First-principles data

Crystal; Symmetry; Case; Theory; Remark; Result
NbMoSe2Te2; P-6m2, #187; Cl-on-Te substitution (ClTe), 1 in 8; LDA; doubtful: the cells may differ in a second way, such as a distortion that only some of them made, so their differences needn't come from the stated change; density of states within about 0.4 eV of the Fermi level 0.414 states/eV per atom
tin zirconium niobium sulfide (SnZrNb2S8); P3m1, #156; Cu-on-Sn substitution (CuSn), 1 in 4; rev-vdW-DF2; -; density of states within about 0.4 eV of the Fermi level 0.437 states/eV per atom
Mn9Si2Ge; P-3m1, #164; -; GGA-PBEsol; -; "density of states within about 0.4 eV of the Fermi level 1.128 states/eV per atom; spin polarisation near the Fermi level 51.52 %; shear modulus (Hill average) 77.02 GPa; Young's modulus (Hill average) 208.0 GPa; largest spin moment on one atom 1.633 μB; energy of mixing from Mn3Ge and Mn3Si in the Pm-3m structure 2.045 meV/atom"
La16SiSb11Bi4; I-42m, #121; -; HSE; -; density of states within about 0.4 eV of the Fermi level 0.244 states/eV per atom
intermetallic FeCo2PtNi4; P4mm, #99; neutral Ni-on-Pt antisite defect (NiPt), 32-atom cell; GGA-PBEsol; -; "density of states within about 0.4 eV of the Fermi level 1.097 states/eV per atom; spin polarisation near the Fermi level -52.42 %; net spin moment of the cell 36.32 μB; largest spin moment on one atom 2.791 μB"
tantalum titanium nitride (TaTi7N4); Imma, #74; middle pair; GGA-PBEsol; -; density of states within about 0.4 eV of the Fermi level 0.482 states/eV per atom
Ag2TeS; Cmc2_1, #36; neutral Ag monovacancy (VAg) (next to 2 S), 32-atom cell; r2SCAN+D4; -; density of states within about 0.4 eV of the Fermi level 0.136 states/eV per atom
intermetallic La2Rh2Au; P4/mbm, #127; -; r2SCAN+SOC; -; density of states within about 0.4 eV of the Fermi level 0.573 states/eV per atom
MgNbPd6; P4/mmm; Sc substituting for Nb, 1 in 4; HSE; -; density of states within about 0.4 eV of the Fermi level 0.404 states/eV per atom
Pt2Si3; P63/mmc; Ti substituting for Si (4-fold site), 1 in 18; GGA-PBEsol; -; density of states within about 0.4 eV of the Fermi level 0.302 states/eV per atom
intermetallic YPdSn; P31m, #157; neutral Sn monovacancy (VSn), 27-atom cell; optB88-vdW; -; density of states within about 0.4 eV of the Fermi level 0.506 states/eV per atom
strontium palladium silicide (SrPd6Si4); P-6m2, #187; neutral Pd monovacancy (VPd) (11-fold site), 33-atom cell; HSE; -; density of states within about 0.4 eV of the Fermi level 0.305 states/eV per atom
intermetallic SrPtIn4; P2_1/m, #11; neutral Pt monovacancy (VPt), 24-atom cell; GGA-PBEsol; -; density of states within about 0.4 eV of the Fermi level 0.412 states/eV per atom
zirconium titanium niobium nitride (Zr2TiNb2N5); I4mm, #107; -; GGA-PBEsol; -; density of states within about 0.4 eV of the Fermi level 0.413 states/eV per atom
intermetallic Hf2MnPd9; P4/mmm, #123; neutral Pd monovacancy (VPd) (site 2 of 4), 24-atom cell; HSE; -; "density of states within about 0.4 eV of the Fermi level 0.227 states/eV per atom; spin polarisation near the Fermi level 0.37 %; net spin moment of the cell 9.219 μB; largest spin moment on one atom 4.547 μB"
CaFeO2; P4/mmm; -; GGA-PBEsol; -; "density of states within about 0.4 eV of the Fermi level 0.625 states/eV per atom; spin polarisation near the Fermi level -98.00 %; largest spin moment on one atom 3.541 μB; energy of mixing from CaO and FeO in the Fm-3m structure 126.4 meV/atom"
hafnium niobium titanium oxide (HfNb2TiO8); Pm, #6; neutral Nb monovacancy (VNb) (site 2 of 2), 24-atom cell; SOGGA; -; density of states within about 0.4 eV of the Fermi level 0.630 states/eV per atom
intermetallic Sr3Ag11; C2/m, #12; Hf-on-Sr substitution (HfSr) (16-fold site), 1 in 6; GGA-PBEsol; -; density of states within about 0.4 eV of the Fermi level 0.423 states/eV per atom
LaGe3; R-3m; Si substituting for Ge (12-fold site), 11.1% Si; r2SCAN+D3(BJ); -; density of states within about 0.4 eV of the Fermi level 0.390 states/eV per atom
NbSi3C4; Pm; -; mBEEF; -; density of states within about 0.4 eV of the Fermi level 0.178 states/eV per atom
Ba3AlSn2O9; P-3m1; neutral H interstitial, 30-atom cell; r2SCAN+SOC; -; density of states within about 0.4 eV of the Fermi level 0.424 states/eV per atom
intermetallic LaCoNi; P-6m2, #187; -; r²SCAN; doubtful: the average over energy may be far from the value at the Fermi level itself, and can even change the other way; density of states within about 0.4 eV of the Fermi level 1.335 states/eV per atom
Ti2SiAs3; P-4m2; Ta substituting for Ti, 1 in 8; HSE12s; -; density of states within about 0.4 eV of the Fermi level 0.268 states/eV per atom
niobium silicide (Nb5Si3); Fmmm, #69; vanadium-on-Nb substitution (4-fold site), 1 in 20; v2-sregTM; -; density of states within about 0.4 eV of the Fermi level 0.437 states/eV per atom